## orthorhombic CaEr₆Ir₂Po₂ (Imm2), compare: mixture
RPBE results
remark: 4f moments left out
largest moment on an atom in RPBE: 0.08 μB